Simulation summary

DD-r2SCAN predicts that a Ca atom occupying a La lattice site in rhombohedral lanthanum aluminium oxide (R3̄c, rhombohedral) (most stable configuration of each charge state) (remark: rough, as the host's stress is far from linear; the supercell may bias an open shell's anisotropy; not checked against measurements) has a slope of the formation energy with tensile biaxial strain in the (001) plane (charge +1, Fermi level at the valence band top) of -11 meV/%, a slope of the formation energy with tensile strain under uniaxial stress along [100] (charge +1, Fermi level at the valence band top, minimum over orientations) of -26 meV/% and a slope of the formation energy with tensile strain under uniaxial stress along [100] (charge +1, Fermi level at the valence band top, maximum over orientations) of 9 meV/%.

r2SCAN+rVV10 gives an N atom (in C2H6N; bonded to 2 C, and to In of the surface) of the adsorbed product of the step SiMe3(NMe2) → SiMe3* + NMe2* on bare InAs(110) surface (at a coverage of 0.64/nm²) (remark: the product may have lower forms) a shortest bond length N-C of 1.44 Å, a longest bond length N-C of 1.45 Å, a bond length N-In (to the surface) of 2.08 Å and a height above the adsorbate-free surface's top heavy atom of 1.7 Å.

r2SCAN+rVV10//rev-vdW-DF2 gives the reaction Ru(CH2CHCHCH2)(PhEt)(g) + 4 CH3OH(g) → Ru(s) + 6 C2H4(g) + 4 HCHO(g) (PhEt: ethylbenzene) (remark: this method missed its lab check, putting depositions too far uphill) an electronic reaction energy of 6.42 eV, a reaction free energy with each gas at 1 bar (200 °C) of 1.81 eV, a reaction free energy with each gas at 1 bar (300 °C) of 0.99 eV and a reaction free energy with each gas at 1 bar (400 °C) of 0.19 eV.

HISS predicts that vanadium (V, which isn't a vacancy) on Al's site in wurtzite AlN (P63mc) (net spin 1 μB at charge +1 and 2 μB at charge 0) (remark: such values missed their lab check) has a relaxation energy (charge +1, from the geometry of charge 0) of 0.91 eV, a Huang Rhys factor (charge +1, from the geometry of charge 0) of 9.9, an effective phonon energy (charge +1, along the +1/0 configuration coordinate) of 87 meV, a relaxation energy (charge 0, from the geometry of charge +1) of 0.93 eV, a Huang Rhys factor (charge 0, from the geometry of charge +1) of 11 and an effective phonon energy (charge 0, along the +1/0 configuration coordinate) of 83 meV.